DFT results

[r²SCAN-D4//ωB97X-D3(BJ)] gas-phase dissociative electron attachment e⁻ + MoO2Cl(OtBu) → MoOCl(OtBu) + O⁻ (remark: not checked against measurements): minimum energy thermochemically required for the reaction at 0 K = 5.18 eV
[ωB97M-V//ωB97X-D3(BJ)] dissociative ionization channel e⁻ + Ni(OAc) → OAc⁺ + Ni + 2e⁻ (gas phase, rearranged cation) (remark: not checked against measurements): minimum energy thermochemically required for the reaction at 0 K = 11.73 eV
[r²SCAN-D4//ωB97X-D3(BJ)] gas-phase DEA reaction CBr₃ + e⁻ → CBr₂⁻ + Br (remark: not checked against measurements): minimum energy thermochemically required for the reaction at 0 K = 0.38 eV
[ωB97M-V//ωB97X-D3(BJ)] gas-phase dissociative ionization e⁻ + i-C3F7 → CF3CCF3 + F⁺ + 2 e⁻, parent molecule: heptafluoroisopropyl radical (remark: not checked against measurements): minimum energy thermochemically required for the reaction at 0 K = 22.62 eV
[CCSD(T)//ωB97X-D3(BJ)] the gas-phase ion-pair formation e⁻ + TaCl2Br → TaClBr⁺ + Cl⁻ + e⁻ (remark: not checked against measurements; a ground state's spin is unsure): minimum energy thermochemically required for the reaction at 0 K = 8.88 eV
[CCSD(T)//ωB97X-D3(BJ)] gas-phase ion-pair formation e⁻ + SiH2(OEt)2 → SiH(OEt)2⁺ + H⁻ + e⁻ (remark: not checked against measurements): minimum energy thermochemically required for the reaction at 0 K = 9.49 eV
[B2GP-PLYP-D3(BJ)//ωB97X-D3(BJ)] electron-attachment-induced cleavage of vapor-phase RuFCl₃ into neutral RuFCl₂ and the atomic chlorine anion (remark: not checked against measurements; a ground state's spin is unsure; an electronic state is unsure): minimum energy thermochemically required for the reaction at 0 K = -1.04 eV
[ωB97M-V//ωB97X-D3(BJ)] the gas-phase ion-pair formation e⁻ + Ga(tBu)2 → Ga(tBu)⁺ + tBu⁻ + e⁻ (remark: not checked against measurements): minimum energy thermochemically required for the reaction at 0 K = 7.88 eV
[B2GP-PLYP-D3(BJ)//ωB97X-D3(BJ)] electron-impact fragmentation of Fe(CO)₃(N₂) gas into the anion Fe(CO)₂(N₂)⁻ and the cation CO⁺ (remark: not checked against measurements; the double hybrid and the other functionals disagree; spin-contaminated; an electronic state is unsure): minimum energy thermochemically required for the reaction at 0 K = 15.20 eV
[ωB97M-V//ωB97X-D3(BJ)] gas-phase dissociative electron attachment e⁻ + IMe → C5H7N2⁻ (SMILES [CH2]n1[c-][n+](C)cc1) + H, parent molecule: 1,3-dimethylimidazol-2-ylidene (remark: not checked against measurements): minimum energy thermochemically required for the reaction at 0 K = 3.71 eV
[B2GP-PLYP-D3(BJ)//ωB97X-D3(BJ)] gas-phase DEA reaction Hf(GeH₃)Cl₃ + e⁻ → Hf(GeH₃)Cl₂⁻ + Cl (remark: not checked against measurements; a ground state's spin is unsure): minimum energy thermochemically required for the reaction at 0 K = 4.12 eV
[PBE0-D3(BJ)//ωB97X-D3(BJ)] gas-phase reaction e + P(OH) → OH⁺ + P + 2e (remark: not checked against measurements): minimum energy thermochemically required for the reaction at 0 K = 16.72 eV
[PBE0-D3(BJ)//ωB97X-D3(BJ)] gas-phase ion-pair formation e⁻ + AuMe(NH3) → AuMe⁻ + NH3⁺ + e⁻ (remark: not checked against measurements): minimum energy thermochemically required for the reaction at 0 K = 10.66 eV
[r²SCAN-D4//ωB97X-D3(BJ)] gas-phase dissociative electron attachment e⁻ + Me2CO → CH3C(O)CH2⁻ + H, parent molecule: acetone (remark: not checked against measurements): minimum energy thermochemically required for the reaction at 0 K = 2.28 eV
[ωB97M-V//ωB97X-D3(BJ)] gas-phase dissociative electron attachment e⁻ + GeMeI → GeI + CH3⁻ (remark: not checked against measurements): minimum energy thermochemically required for the reaction at 0 K = 2.58 eV
[ωB97M-V//ωB97X-D3(BJ)] F-atom loss on electron ionization of gaseous CF₃OCHF₂ (products: CHF₂OCF₂⁺ + F + 2 e⁻), parent molecule: difluoromethyl trifluoromethyl ether: minimum energy thermochemically required for the reaction at 0 K = 13.17 eV
[r²SCAN-D4//ωB97X-D3(BJ)] gas-phase ion-pair dissociation e⁻ + BeI₂ → BeI⁺ + I⁻ + e⁻ (remark: not checked against measurements): minimum energy thermochemically required for the reaction at 0 K = 9.25 eV
[B2GP-PLYP-D3(BJ)//ωB97X-D3(BJ)] gas-phase dissociative electron attachment e⁻ + allyl → CH2=C=CH2 + H⁻, parent molecule: allyl radical (remark: not checked against measurements): minimum energy thermochemically required for the reaction at 0 K = 1.86 eV
[PBE0-D3(BJ)//ωB97X-D3(BJ)] the gas-phase dissociative ionization e⁻ + P(SH) → P + SH⁺ + 2 e⁻ (remark: not checked against measurements; a ground state's spin is unsure): minimum energy thermochemically required for the reaction at 0 K = 13.22 eV
[PBE0-D3(BJ)//ωB97X-D3(BJ)] gas-phase dissociative electron attachment e⁻ + WCpH2 → WH2 + Cp⁻ (remark: not checked against measurements; a ground state's spin is unsure): minimum energy thermochemically required for the reaction at 0 K = 2.44 eV
[ωB97M-V//ωB97X-D3(BJ)] the gas-phase dissociative ionization e⁻ + Zn(OSiH3) → Zn + SiH3O⁺ (rearranged) + 2 e⁻ (remark: not checked against measurements): minimum energy thermochemically required for the reaction at 0 K = 8.13 eV
[ωB97M-V//ωB97X-D3(BJ)] gas-phase electron-impact dissociative ionization TeF₅ + e⁻ → F⁺ + TeF₄ + 2e⁻ (remark: not checked against measurements): minimum energy thermochemically required for the reaction at 0 K = 19.10 eV
[PBE0-D3(BJ)//ωB97X-D3(BJ)] gas-phase ion-pair formation e⁻ + GaH2Me → GaHMe⁺ + H⁻ + e⁻ (remark: not checked against measurements): minimum energy thermochemically required for the reaction at 0 K = 9.13 eV
[PBE0-D3(BJ)//ωB97X-D3(BJ)] gas-phase ion-pair dissociation e⁻ + MoSCl₄ → MoCl₄⁺ + S⁻ + e⁻ (remark: not checked against measurements): minimum energy thermochemically required for the reaction at 0 K = 9.44 eV
[B2GP-PLYP-D3(BJ)//ωB97X-D3(BJ)] gas-phase dissociative electron attachment e⁻ + SiH3(NHtBu) → SiH3 + NHtBu⁻ (remark: not checked against measurements): minimum energy thermochemically required for the reaction at 0 K = 3.36 eV
[PBE0-D3(BJ)//ωB97X-D3(BJ)] the gas-phase dissociative electron attachment e⁻ + TiCl(OH)3 → Ti(OH)3⁻ + Cl (remark: not checked against measurements): minimum energy thermochemically required for the reaction at 0 K = 4.13 eV
[CCSD(T)//ωB97X-D3(BJ)] electron-attachment-induced cleavage of vapor-phase CHFCl₂ into neutral CHCl₂ and the atomic fluorine anion (remark: not checked against measurements): minimum energy thermochemically required for the reaction at 0 K = 1.28 eV
[CCSD(T)//ωB97X-D3(BJ)] the gas-phase dissociative electron attachment e⁻ + InMe(NH2) → In(NH2) + CH3⁻ (remark: not checked against measurements): minimum energy thermochemically required for the reaction at 0 K = 0.68 eV
[PBE0-D3(BJ)//ωB97X-D3(BJ)] the gas-phase dissociative ionization e⁻ + Ti(OMe)4(OH2) → Ti(OMe)3(OH2)⁺ + OCH3 + 2 e⁻ (remark: not checked against measurements): minimum energy thermochemically required for the reaction at 0 K = 9.01 eV
[r²SCAN-D4//ωB97X-D3(BJ)] gas-phase dissociative electron attachment e⁻ + In(OEt) → In + OEt⁻ (remark: not checked against measurements): minimum energy thermochemically required for the reaction at 0 K = 1.76 eV
[ωB97M-V//ωB97X-D3(BJ)] gas-phase dissociative electron attachment e⁻ + WO2(NMe2)2 → WO(NMe2)2 + O⁻ (remark: not checked against measurements): minimum energy thermochemically required for the reaction at 0 K = 5.56 eV
[ωB97M-V//ωB97X-D3(BJ)] the gas-phase dissociative electron attachment e⁻ + C2H5Cl → CH3CHCl + H⁻, parent molecule: chloroethane (remark: not checked against measurements): minimum energy thermochemically required for the reaction at 0 K = 3.34 eV